DFT results

cubic diamond (carbon), F interstitial (F$_{i}$), defect charge +1, conc. 1E20 cm-3, temp. 300 K, relaxation-time approx., w/o free-carrier scattering; PBEsol (partly with r²SCAN force constants) + T-matrix and Boltzmann transport (remark: the same calculation in r2SCAN missed its lab check on dopants that give free carriers; from a small supercell, whose images affect the defect strongly; rough, as an atom is too loosely held to be harmonic); frequency below which phonons carry 50% of the heat 7.2 THz; MFP at the 50% point of the phonon thermal conductivity accumulation function 1100 nm
4H-silicon carbide, H interstitial (H$_{i}$), 4H phase at 300 K, 1 × 10^20 cm^-3 of defects with charge +1, in the relaxation time approximation, ignoring scattering by free carriers; PBEsol (partly with r²SCAN force constants) + T-matrix and Boltzmann transport (remark: the same calculation in r2SCAN missed its lab check on dopants that give free carriers; the defect's scattering is probably a little low; rough, as an atom is too loosely held to be harmonic; rough, as it relaxed to another structure than r2SCAN's; that move may be an artifact of one k-point; rough, as its distortion may be an artifact of one k-point); frequency below which phonons carry 50% of the heat 3.8 THz; MFP at the 50% point of the phonon thermal conductivity accumulation function 1100 nm